compound, system, functional, remark, bulk energy of the corresponding polymorph with respect to rutile (P42/mnm) [meV per cation]
a free-standing (100) film of 2 cation layers cut from α-PbO2-type (Pbcn) GeO2, "indexed on a 4.3 × 5.3 × 4.8 Å cell, bare", PBEsol on r2SCAN+rVV10 geometries, not checked against measurements, 98.0